* tetragonal Au5 Ti3 [#123], (110) surface, thickness t = 7.2 Å: MACE-MPA-0 (machine-learned potential) surface formation energy 1.08 J/m^2
* wolframite-type GaNbO₄, (001) surface, thickness t = 7.4 Å: DFT-r2SCAN surface formation energy 1.48 J/m^2
* CaScPt2Ga2 [P-3m1], (11-20) surface, 6.6 Å film: HSE12s (remark: doubtful: it includes the strain energy of another functional's geometry) surface formation energy 1.41 J/m^2
* monoclinic Fe1 P4 Ru1 [#10], (110) surface, thickness t = 7.3 Å: N12 (remark: doubtful: it includes the strain energy of another functional's geometry) surface formation energy 1.63 J/m^2